At the DFT-r2SCAN level, PtSi2 in Cmce, orthorhombic shows a mean Bader basin volume (Pt) of 21.2 Å³ and a mean Bader basin volume (Si) of 12.6 Å³.
At the r²SCAN+U level, beta-vanadyl sulfate shows a mean Bader basin volume (V) of 7.3 Å³, a mean Bader basin volume (S) of 3.3 Å³ and a mean Bader basin volume (O) of 14.4 Å³.
At the DFT-r2SCAN level, Li3CaReN3 in R-3, rhombohedral shows a mean Bader basin volume (Li) of 3.0 Å³, a mean Bader basin volume (Ca) of 12.9 Å³, a mean Bader basin volume (Re) of 15.9 Å³ and a mean Bader basin volume (N) of 18.2 Å³.
At the r²SCAN+rVV10 level, Na2MgI2Br2 in Cmmm, orthorhombic shows a mean Bader basin volume (Na) of 9.7 Å³, a mean Bader basin volume (Mg) of 6.4 Å³, a mean Bader basin volume (I) of 51.6 Å³ and a mean Bader basin volume (Br) of 41.7 Å³.
According to DFT-r2SCAN, Gd3Co3Ga in Cmcm, orthorhombic has a mean Bader basin volume (Gd) of 19.5 Å³, a mean Bader basin volume (Co) of 19.6 Å³ and a mean Bader basin volume (Ga) of 20.8 Å³.
According to DFT-r2SCAN, In5Sn4Bi in P4/mmm, tetragonal has a mean Bader basin volume (In) of 25.3 Å³, a mean Bader basin volume (Sn) of 28.5 Å³ and a mean Bader basin volume (Bi) of 32.3 Å³.
At the DFT-r2SCAN level, ZrAgInGa in Pmmm shows a mean Bader basin volume (Zr) of 15.7 Å³, a mean Bader basin volume (Ag) of 20.4 Å³, a mean Bader basin volume (In) of 20.8 Å³ and a mean Bader basin volume (Ga) of 19.7 Å³.
At the r²SCAN+U level, Ca2MoO4F in C2/m shows a mean Bader basin volume (Ca) of 11.0 Å³, a mean Bader basin volume (Mo) of 9.7 Å³, a mean Bader basin volume (O) of 12.8 Å³ and a mean Bader basin volume (F) of 12.3 Å³.
According to r²SCAN+U, Sn2VF6 in C2/c has a mean Bader basin volume (Sn) of 20.9 Å³, a mean Bader basin volume (V) of 10.9 Å³ and a mean Bader basin volume (F) of 14.4 Å³.
According to DFT-r2SCAN, Ca2LaIn9 in P4/mmm, tetragonal has a mean Bader basin volume (Ca) of 14.5 Å³, a mean Bader basin volume (La) of 23.8 Å³ and a mean Bader basin volume (In) of 29.0 Å³.
According to r²SCAN+rVV10, PdBi2 in Fm-3m, cubic has a mean Bader basin volume (Pd) of 20.9 Å³ and a mean Bader basin volume (Bi) of 28.4 Å³.
According to DFT-r2SCAN, Hf3NiP2 in Pnma, orthorhombic has a mean Bader basin volume (Hf) of 14.9 Å³, a mean Bader basin volume (Ni) of 12.8 Å³ and a mean Bader basin volume (P) of 19.7 Å³.
According to DFT-r2SCAN, Hf4Ru7Si6 in Im-3m, cubic has a mean Bader basin volume (Hf) of 12.5 Å³, a mean Bader basin volume (Ru) of 17.0 Å³ and a mean Bader basin volume (Si) of 14.4 Å³.
According to DFT-r2SCAN, HfMn3Pt12 in P4/mmm, tetragonal has a mean Bader basin volume (Hf) of 11.1 Å³, a mean Bader basin volume (Mn) of 9.7 Å³ and a mean Bader basin volume (Pt) of 17.0 Å³.
At the r²SCAN+rVV10 level, 2H beta-gallium selenide shows a mean Bader basin volume (Ga) of 17.2 Å³ and a mean Bader basin volume (Se) of 32.0 Å³.
At the DFT-r2SCAN level, Ta4Nb5Rh2 in C2/m, monoclinic shows a mean Bader basin volume (Ta) of 17.0 Å³, a mean Bader basin volume (Nb) of 16.3 Å³ and a mean Bader basin volume (Rh) of 19.7 Å³.